Calculated properties

SCAN+rVV10 run on Mg2Cd5S5Se2 [Cm, No. 8], Cl(S) defect (site 5 of 5), with 20% chlorine finished: theoretical widest band gap in the vicinity of the Fermi level = 1.102 eV, theoretical energy gap between occupied and unoccupied states = 0.000 eV
HSE run on Ga3As2Sb (110) surface [Cmc21, No. 36], 8.1 Å thick film finished: avg. NN distance rNN = 2.463 Å, vertical distance between the film's topmost and bottommost nuclei = 7.522 Å, separation of the closest pair of atoms = 2.404 Å
SevenNet-l3i5+D3(BJ) (machine-learned potential) run on Bi2O2Se [C2/c, No. 15] (remark: without LO-TO splitting) finished: highest optical phonon frequency at Γ = 457 cm^-1
v2-sregTM run on Ta2O5 [Cmmm, No. 65], C(O) defect (site 1 of 3), 1 out of 20 finished: theoretical widest band gap in the vicinity of the Fermi level = 0.911 eV, theoretical energy gap between occupied and unoccupied states = 0.911 eV; vs lab value: undoped Ta2O5 (phase not stated): band gap = 3.85 eV (crystalline)
DD-r²SCANH run on Mg2Ge3O8 [P63mc, No. 186], Va(Mg)^0 defect (6-fold site), periodic cell with 26 atoms finished: theoretical widest band gap in the vicinity of the Fermi level = 3.232 eV, theoretical energy gap between occupied and unoccupied states = 0.696 eV, total magnetization of the cell = 2 μB, maximum atom-resolved spin moment = 0.403 μB
HSE run on RuAl2 [I4/mmm], (101) surface, 14.6 Å film (remark: doubtful: the k-mesh, or the interpolation on it, may be too coarse) finished: WF = 4.29 eV
HSE run on Sc3ZrO [Pm-3m], neutral Zr vacancy, 40-atom cell finished: DOS within ~0.4 eV of EF = 0.982 states/eV per atom
r²SCAN run on FeAl6Si2 (10-10) surface [P-62m, No. 189], 11.5 Å thick film finished: WF = 3.86 eV